{"compound": "V2NiAl2B2", "space_group": "Cmmm", "method": "r2SCAN meta-GGA", "density of states N(E) averaged over approximately EF ± 0.2 eV [states/eV per atom]": 0.601}
{"compound": "ZrSiC2", "space_group": "R3m", "method": "SevenNet-0 (machine-learned potential)", "remark": "without LO-TO splitting", "highest optical phonon frequency at Γ [1/cm]": 843}
{"compound": "Ni2AgSn", "space_group": "Amm2", "method": "SCAN", "density of states N(E) averaged over approximately EF ± 0.2 eV [states/eV per atom]": 0.643}
{"compound": "Pd6AuAl2", "space_group": "Fmmm", "method": "r2SCAN meta-GGA", "Debye temperature derived from elastic moduli [K]": 275.2}